First-principles data

1. Sn3Si3CGe5 (Cm), As substituting for Ge (site 1 of 5), 1 in 15: hybrid DFT (HSE06) ΔE_sub 0.19 eV